Calculated properties

Compound & Space group & Case & Method & Remark & Result \\
\hline
anatase modification of TiO$_{2}$ & - & (112)-oriented film under -3% biaxial strain, space group C2/c, axes of the ideal anatase cell with a ≤ b, single domain, 0 K, constant strain & r2SCAN+rVV10 with PBEsol's Born charges and ε∞ & this method missed its lab check & directionally averaged static relative permittivity ε$_{r}$ 43.0; through-thickness static relative permittivity 57.1; static relative permittivity along the a axis 51.1; static relative permittivity along the b axis 51.1; static k value in the c direction 26.9 \\
a-InGaZnO$_{4}$ (low density, 5.24 g/cc) & - & In atom (neighbours O at 2.09, 2.10, 2.15, 2.18 and 2.22 Å; nearest metal Zn at 3.21 Å; 3.49 Å from the defect) at an O vacancy holding one H (charge 0; as H on metal; the missing O was bonded to 2 In and 1 Zn; nearest metals In at 1.8 Å, In at 1.9 Å, Zn at 2.2 Å, Zn at 2.5 Å and In at 3.5 Å) & r²SCAN & a learned potential made the glass; this form is never the stable one in HSE06 & integrated s spin density within the atom's PAW sphere 0.002 electrons; p-projected spin density integrated over the atomic PAW sphere 0.000 electrons; d component of the site-projected spin magnetisation (PAW sphere) 0.000 electrons \\
an extra Ru atom in hydrogenated amorphous silicon, with 10% H & - & charge +2, Fermi level at mid-gap, mean over cells' lowest sites & PBEsol on r2SCAN geometries & not checked against measurements; a learned potential made the glass; charge or spin leaves the guest in some cells; the glass settled further in some cells & formation energy with μ_Ru = E(bulk Ru) 0.34 eV; E$_{sol}$ vs. isolated Ru atom -7.43 eV \\
diamond cubic Si & Fd-3m & Pt on Si's site next to Zn on Si's site, net spin 0 μB at charge 0 and 1 μB at charge -1 & DD-r2SCAN & - & configuration-coordinate difference ΔQ between the q = 0 and q = -1 equilibrium geometries 3.09 amu^½ Å; largest shift in atomic position between the relaxed 0 and -1 charge states 0.18 Å \\
Al(CH$_{3}$)Br$_{2}$_ad → Al(CH$_{3}$)Br_ad + Br_ad on Al-terminated γ-TiAl (110) & - & - & r2SCAN+rVV10//rev-vdW-DF2 & the same calculation in rev-vdW-DF2 missed its lab check; the slab's lower magnetic state isn't used & barrier height from the adsorbed reactant to the transition state 0.14 eV; E$_{a}$,app (from the gas-phase reactant) -1.79 eV \\
Al$_{2}$O$_{3}$ (amorphous, 7.2 surface F per nm²) & - & C atom (in C2H6In; bonded to 3 H and In; one of 2 alike) of reacted InMe3 (split into C2H6In (on F) and CH3 (on Al)), surface coverage 0.90 nm⁻² & r2SCAN on r2SCAN+rVV10 geometries & one small patch, and a learned potential made the glass; the surface is metastable, as it has a lower form; other products may be lower & Bader charge on C in the ground state -0.42 e; atoms-in-molecules (AIM) charge on C with the core vacancy present and its charge counted -1.21 e; core-hole-induced increase in the adsorbate's Bader electron count (overestimates CT) 0.08 \\
Si$_{30}$C$_{10}$O$_{55}$H$_{30}$ supercell representing OSG (SiCOH) with 1 terminal methyl per 3 Si & - & one N2 molecule, bottleneck of one cell, d(center–nearest atom) = 2.17 Å in the unperturbed host, guest–host d$_{min}$ = 2.44 Å for N···H & transition-state theory on r2SCAN+rVV10 & not checked against measurements; the glass is a bond-switching model; what the saddle joins is unconfirmed; the barrier is only a lower bound for its path; uncertain by an order of magnitude or more; a real film may be far more permeable & base-10 logarithm of the gas permeability of that cell in mol/(m·s·Pa) at 25 °C in the dilute limit -22.3; base-10 logarithm of the gas permeability of that cell in mol/(m·s·Pa) at 200 °C in the dilute limit -19.5; base-10 logarithm of the gas permeability of that cell in mol/(m·s·Pa) at 400 °C in the dilute limit -18.0 \\
amorphous 1:3:2 indium-gallium-zinc oxide & - & O atom (bonded to 1 In and 3 Zn at 1.96 to 2.11 Å), no defects, quench #3 & HSE06 on r2SCAN geometries & such values missed their lab check; a learned potential made the glass; the sign means little, as η is near 1 & nuclear quadrupole coupling constant C_Q of ¹⁷O -1.98 MHz \\
amorphous Si$_{3}$N$_{4}$ bearing 4.3 fluorine atoms and 4.3 NH groups per square nanometer & - & reaction Ru(tmm)(CO)3 → RuC7H6O3* (in which the surface's Si-N bond parts; Ru(tmm)(CO)3 = tricarbonyl(trimethylenemethane)ruthenium), A = 1.16 nm², P = 10 Pa & transition-state theory on rev-vdW-DF2//r2SCAN+rVV10 & this method missed its lab check on sticking probabilities; its edge-sharing tetrahedra may be unusually reactive; one patch of a glass that a learned potential made; the slab has a lower form; with estimated vibrations & log10 of the rate constant from the adsorbed state in s⁻¹ at 250 °C -5.5 \\
symmetric tilt grain boundary (3 3 10)[1$\bar{1}$0] of C11b-type MoSi$_{2}$ & - & - & PBEsol + Landauer transport & the same calculation in r2SCAN missed its lab check on pure metals' clean boundaries; sensitive to the cell, as the crystal has few channels & specific resistance 14.2 fΩ m²; mean probability of electron backscattering at the interface 68.3 %; Landauer G/A 0.04817 ×10¹⁵ S/m² \\
gaseous Ti(GeH3)(NMe2)3 & - & - & PBE0-D3(BJ) & - & μ 4.13 D; orbital energy of the HOMO -6.28 eV; calculated HOMO–LUMO gap 5.44 eV; ZPE 703.5 kJ mol⁻¹; standard molar entropy at 298 K 578 J/(mol K); harmonic ν̃ of the most intense IR band 2045 1/cm \\
Cu (111), bare & - & reaction HCOOH → CHO2* + H* (by C-H scission), slab cell with a surface area of 0.88 nm² & RPBE//r2SCAN+rVV10 & not checked against measurements & reaction energy to the adsorbed products, relative to the separated reactants 0.80 eV \\
isolated neutral Cr–Pb atom pair & - & energies in the center-of-mass system, collision at zero impact parameter, lowest state found & scalar-relativistic MP2 & not checked against measurements & turning-point distance for a collision energy of 300 eV 0.894 Å; turning-point distance for a collision energy of 1000 eV 0.657 Å \\
pseudomorphic Zr/Nb(100) & - & - & PBEsol & the same calculation in r2SCAN+rVV10 missed its lab check on wetting & film growth energy per atom for ML 1 with unstrained bulk metal as the reference (negative sign = wetting) -0.71 eV; ΔE$_{f}$ (ML 2) per atom vs. unstrained bulk metal 0.20 eV; ΔE$_{f}$ (ML 3) per atom vs. unstrained bulk metal 0.02 eV; change in surface energy on adding the first monolayer, relative to the bulk metal -1.06 J m-2; E$_{b}$ per atom at 1 ML vs. free atoms (positive = bound) 7.49 eV; energy change per atom on swapping the first monolayer with the substrate's outermost layer 1.15 eV \\
non-crystalline In-Zn oxide of metal composition In:Zn = 2:1 & - & O atom (bonded to 2 In and 2 Zn at 1.97 to 2.19 Å), no defects, quench #2 & HSE06 on r2SCAN geometries & such values missed their lab check; a learned potential made the glass & nuclear quadrupole coupling constant C_Q of ¹⁷O 3.41 MHz \\
amorphous 4:2:3 indium-gallium-zinc oxide & - & O atom (bonded to 3 In and 1 Zn; 3.80 Å from the defect) at interstitial H (charge -1; as a hydroxyl; nearest metals Zn at 2.5 Å, In at 2.5 Å, In at 2.5 Å, In at 2.7 Å and Zn at 2.9 Å) & r²SCAN & not checked against measurements; a learned potential made the glass; it may ionize in a larger cell; metals trap two of the electrons, and in HSE06 such forms are almost never as stable as charge +1; without the cell's charged background, about 0.2 eV higher per unit of positive charge; with the core hole its sign may differ & O 1s binding energy shift without final-state effects, relative to the O average in the defect-free film 0.13 eV; O 1s BE shift (initial state only, same atom, defective minus pristine) -0.02 eV \\